Calculations on a vanadium substitutional on Ga (site 2 of 2) in γ-gallium selenide (7.14% V) with r²SCAN+rVV10 yield a net μ_spin per cell of 2 μB and a highest spin moment of any atom of 1.927 μB.
With PBEsol, we obtain for a Ge substitutional on B in monoclinic CsBC4N4 (C2/c, #15) (1 in 4) (remark: doubtful: the cell isn't fully relaxed) a net μ_spin per cell of 1 μB and a highest spin moment of any atom of 0.069 μB.
Calculations on an I substitutional on Se in tetragonal Mg2CuGaSe4 (I-42m, #121) (1 in 20) with PBEsol (remark: doubtful: the moment doesn't fit the electron count, so bands are partly filled on this k-mesh) yield a net μ_spin per cell of 0.602 μB and a highest spin moment of any atom of 0.122 μB.
With TASK, we obtain for triclinic K3Cd3OCl8 (P1, #1) (middle pair) a net μ_spin per cell of 2 μB and a highest spin moment of any atom of 0.804 μB.
With r2SCAN, we obtain for a Ge substitutional on Al in orthorhombic yttrium orthoaluminate (YAlO3) (Pnma, #62) (1 in 8) a net μ_spin per cell of 1 μB and a highest spin moment of any atom of 0.308 μB.
Calculations on Pt substituting for Li in FrLiPo (P4/nmm) (1 in 8) with PBEsol (remark: doubtful: the moment doesn't fit the electron count, so bands are partly filled on this k-mesh) yield a net μ_spin per cell of 0.850 μB and a highest spin moment of any atom of 0.323 μB.
Calculations on a Nb substitutional on In in D019 Ni3In (1 in 6) with PBEsol (remark: doubtful) yield a net μ_spin per cell of 0.000 μB.
With PBEsol, we obtain for an Au substitutional on Mg (site 2 of 2) in monoclinic ordered Mg0.5Hg0.5S (Cm, #8) (1 in 8) a net μ_spin per cell of 0.973 μB and a highest spin moment of any atom of 0.219 μB.
Calculations on a S substitutional on C (site 6 of 7) in 21R-silicon carbide (4.76% S) with r2SCAN (remark: doubtful) yield a net μ_spin per cell of 0.249 μB and a highest spin moment of any atom of 0.022 μB.
Calculations on an As substitutional on O in rhombohedral Rb2CdSe2O6 (R-3m, #166) (1 in 24) with r2SCAN yield a net μ_spin per cell of 1 μB and a highest spin moment of any atom of 0.409 μB.
With LDA, we obtain for a Ni substitutional on vanadium in tetragonal yttrium orthovanadate (YVO4) (I41/amd, #141) (1 in 8) a net μ_spin per cell of 5 μB and a highest spin moment of any atom of 1.940 μB.
With SOGGA, we obtain for a neutral Cu-on-Ga antisite in CuMnGaS3 (P1) (36-atom cell) (remark: doubtful: the moment doesn't fit the electron count, so bands are partly filled on this k-mesh) a net μ_spin per cell of 1.577 μB and a highest spin moment of any atom of 4.005 μB.
With PBEsol+U, we obtain for Al substituting for Ni in NiF2 (Cmmm) (1 in 8) (remark: doubtful: the moment doesn't fit the electron count, so bands are partly filled on this k-mesh) a net μ_spin per cell of 1.783 μB and a highest spin moment of any atom of 1.752 μB.
With mBEEF, we obtain for a neutral Bi vacancy in rhombohedral Mg2AlBiO6 (R3, #146) (40-atom cell) a net μ_spin per cell of 5 μB and a highest spin moment of any atom of 0.656 μB.
With HSEsol, we obtain for a Cl substitutional on O in cubic Sr2TiCrO6 (Fm-3m, #225) (1 in 24) a net μ_spin per cell of 9 μB and a highest spin moment of any atom of 2.356 μB.
With BLYP+D3, we obtain for a Sb substitutional on Te in hexagonal RbAuTe (P63/mmc, #194) (1 in 8) (remark: doubtful) a net μ_spin per cell of 0.323 μB and a highest spin moment of any atom of 0.064 μB.
Calculations on a Zn substitutional on Al (6-fold site) in monoclinic MgGaAlO4 (Cm, #8) (1 in 8) with PBEsol yield a net μ_spin per cell of 1 μB and a highest spin moment of any atom of 0.216 μB.
With PBEsol, we obtain for a Cu substitutional on Mg in orthorhombic barium magnesium fluoride (BaMgF4) (Cmc21, #36) (1 in 4) a net μ_spin per cell of 1 μB and a highest spin moment of any atom of 0.727 μB.
Calculations on a N substitutional on O (site 4 of 4) in monoclinic TiSi3O8 (P2/m, #10) (12.5% N) with r²SCAN+rVV10 yield a net μ_spin per cell of 1 μB and a highest spin moment of any atom of 0.600 μB.
Calculations on a neutral Ge vacancy (next to 3 Ca and 6 Mg) in trigonal CaMgGe (P31m, #157) (27-atom cell) with HSE06 (remark: doubtful) yield a net μ_spin per cell of 0.500 μB and a highest spin moment of any atom of 0.012 μB.
Calculations on a neutral As vacancy (next to 2 Cd and 2 Zn) in CsCdZn3As3 (Pmm2) (32-atom cell) with HSE06 (remark: doubtful) yield a net μ_spin per cell of 0.500 μB and a highest spin moment of any atom of 0.084 μB.
Calculations on the neutral H interstitial in orthorhombic Sc4In3N7 (Imm2, #44) (28-atom cell) with mTASK (remark: doubtful) yield a net μ_spin per cell of 0.157 μB and a highest spin moment of any atom of 0.021 μB.
Calculations on Sr substituting for Ba in Ba2OsInO6 (Fm-3m) (1 in 8) with r²SCAN+rVV10 (remark: not the ground state) yield a net μ_spin per cell of 12 μB and a highest spin moment of any atom of 1.588 μB.
Calculations on a neutral Co vacancy in rhombohedral Ca3CoRhO6 (R-3c, #167) (44-atom cell) with PBEsol yield a net μ_spin per cell of 13.37 μB and a highest spin moment of any atom of 2.700 μB.
With optB86b-vdW, we obtain for a neutral Hg vacancy in orthorhombic Cd2HgZnSe4 (Amm2, #38) (32-atom cell) (remark: doubtful) a net μ_spin per cell of 0.002 μB.
Calculations on a Re substitutional on Mn in CsCl-type MnPd (1 in 16) with r2SCAN (remark: doubtful) yield a net μ_spin per cell of 1.064 μB.
Calculations on a neutral Sb vacancy (site 1 of 3) in In6Ga2As5Sb3 (Cm) (32-atom cell) with r2SCAN (remark: doubtful: the moment doesn't fit the electron count, so bands are partly filled on this k-mesh) yield a net μ_spin per cell of 0.569 μB and a highest spin moment of any atom of 0.101 μB.
With PBEsol+U, we obtain for Ni substituting for Zn in ilmenite-type ZnGeO3 (R-3) (1 in 8) a net μ_spin per cell of 1.999 μB and a highest spin moment of any atom of 1.800 μB.
Calculations on a Cl substitutional on O (site 1 of 4) in monoclinic CoP2O7 (C2, #5) (1 in 21) with LDA+U yield a net μ_spin per cell of 14 μB and a highest spin moment of any atom of 3.161 μB.
Calculations on a Pb substitutional on Na in trigonal KNaOsCl6 (P312, #149) (1 in 6) with BEEF-vdW yield a net μ_spin per cell of 11 μB and a highest spin moment of any atom of 1.437 μB.
With r2SCAN, we obtain for a Cu substitutional on Zn in triclinic ZnCrPO5 (P-1, #2) (1 in 4) a net μ_spin per cell of 1 μB and a highest spin moment of any atom of 2.471 μB.
With LDA, we obtain for a neutral B vacancy in monoclinic GaAlBN3 (Cc, #9) (36-atom cell) (remark: doubtful: the cell, or its vacuum, may be too small for this result) a net μ_spin per cell of 1 μB and a highest spin moment of any atom of 0.518 μB.